{"formula": "barium strontium silver phosphide BaSrAg₂P₂", "sg": "P3̄m1", "xc": "r²SCAN", "remark": "doubtful", "effective mass of electrons [mₑ]": 1.01}
{"formula": "ZnAuAgSiS₄", "sg": "I4̄", "xc": "GLLB-SC", "effective mass of electrons [mₑ]": 0.20}
{"formula": "PtCs₂C₆N₆", "sg": "P3̄1m", "xc": "AM05", "effective mass of electrons [mₑ]": 4.52}
{"formula": "Ge₅S₂SeTe₂", "sg": "I4mm", "xc": "LAK", "effective mass of electrons [mₑ]": 0.23}
{"formula": "In2SiO5", "sg": "Pnma", "xc": "r²SCAN", "effective mass of electrons [mₑ]": 0.33}
{"formula": "Na₂BaGeSSe₃", "sg": "Cmm2", "xc": "PBEsol", "effective mass of electrons [mₑ]": 0.45}
{"formula": "Cu₂MgSiSe₄", "sg": "Pmn2₁", "case": "uniaxial strain ε = +1% along [010]", "xc": "PBEsol", "effective mass of electrons [mₑ]": 0.12}
{"formula": "CsTlLi2Br4", "sg": "I-42m", "xc": "r²SCAN", "remark": "doubtful", "effective mass of electrons [mₑ]": 0.78}
{"formula": "Pb₂Sn₂GeSTe₄", "sg": "Imm2", "case": "(001)-plane biaxial strain: +1%", "xc": "PBEsol", "remark": "doubtful", "effective mass of electrons [mₑ]": 0.19}
{"formula": "RbMg4Sb3", "sg": "P4/mmm", "case": "+1% uniaxial strain along [001], other dimensions held", "xc": "r²SCAN", "effective mass of electrons [mₑ]": 0.38}
{"formula": "BiCrCl6", "sg": "C2", "case": "on the lattice of BiCrBr6", "xc": "r²SCAN+rVV10", "effective mass of electrons [mₑ]": 2.75}
{"formula": "Cd3SnTe3S", "sg": "Cm", "case": "on the lattice of Pb3SnTe3S", "xc": "PBEsol", "effective mass of electrons [mₑ]": 0.11}